DFT results

## MnFe2Ga3 in #12
r²SCAN results
largest atomic moment: 3.30 μB
magnetisation: 0.00 T
size of the spin polarisation at Fermi level: 0.00 %
lead of parallel spins over the best other order: -77 meV per magnetic atom

## C36 HfZn2 in P63/mmc
r²SCAN results
largest atomic moment: 0.61 μB
magnetisation: 0.25 T
size of the spin polarisation at Fermi level: 12 %
lead of parallel spins over the best other order: 11 meV per magnetic atom

## Co2CuGe2 in #187
r²SCAN results
largest atomic moment: 1.41 μB
magnetisation: 0.00 T
size of the spin polarisation at Fermi level: 0.00 %
lead of parallel spins over the best other order: -22.5 meV per magnetic atom

## Fe7Ti3O15 in Cc
r2SCAN+U results
largest atomic moment: 3.93 μB
magnetisation: 0.00 T
lead of parallel spins over the best other order: -77 meV per magnetic atom

## MnFeCo2 in P4/mmm
r²SCAN results
largest atomic moment: 3.12 μB
magnetisation: 2.30 T
size of the spin polarisation at Fermi level: 46 %
lead of parallel spins over the best other order: 191.4 meV per magnetic atom

## Cu5FeO8 in F-43m
r2SCAN+U+rVV10 results
largest atomic moment: 3.71 μB
magnetisation: 0.25 T
lead of parallel spins over the best other order: -89 meV per magnetic atom

## Fe2Pt in I4/mmm
r²SCAN results
largest atomic moment: 3.20 μB
magnetisation: 0.00 T
size of the spin polarisation at Fermi level: 0.00 %
lead of parallel spins over the best other order: -15.7 meV per magnetic atom

## FeUO4 in #29
r2SCAN+U results
largest atomic moment: 3.42 μB
magnetisation: 0.00 T
lead of parallel spins over the best other order: -3 meV per magnetic atom